DFT results

Calculations on the CaAl₂–AlGaN₂(0001) interface with r²SCAN with HSE06 band edges (remark: this method failed its lab check) yield an electron barrier of 1.21 eV and a hole barrier of 2.97 eV.
Calculations on Ge₀.₉Ta₀.₁O₂.₀₅ on top of GaN with r²SCAN with hybrid band edges (remark: a learned potential made the glass; this method failed a lab check: barrier for electrons) yield an electron barrier of 1.161 eV.
Calculations on the tetragonal TaP(001)/rhombohedral MgPdF₆(112̄0) interface with r²SCAN+rVV10 with HSE06 band edges (remark: this method failed a lab check: a barrier's change between two metals on one substrate) yield an electron barrier of 0.82 eV and a hole barrier of 3.42 eV.
Calculations on I4/mmm MoSi2(001) on F-43m InP(110) with r²SCAN+rVV10 with HSE06 band edges (remark: this method failed a lab check: a barrier's change between two metals on one substrate) yield an electron barrier of 0.31 eV and a hole barrier of 1.07 eV.
With r²SCAN with HSE06 band edges, we obtain for TiSi2 on GaSb(001) (remark: this method failed a lab check: a barrier's change between two contacts on one III–V crystal; this method failed a lab check: a barrier's change between two nitrides or other such compounds on Si or Ge) an electron barrier of 0.33 eV and a hole barrier of 0.20 eV.
Calculations on Sc₀.₉Ga₀.₁O₁.₅ on top of GaN with r²SCAN with hybrid band edges (remark: a learned potential made the glass; this method failed a lab check: barrier for electrons) yield an electron barrier of 1.754 eV.
Calculations on I41/amd Sn(110) on Fm-3m Rb2O(111) with r²SCAN+rVV10 with HSE06 band edges (remark: this method failed a lab check: a barrier's change between two metals on one substrate) yield an electron barrier of 2.02 eV and a hole barrier of 0.72 eV.
Calculations on B₀.₆Si₀.₄O₁.₇ on top of GaN with r²SCAN with hybrid band edges (remark: a learned potential made the glass; this method failed a lab check: barrier for electrons) yield an electron barrier of 4.681 eV.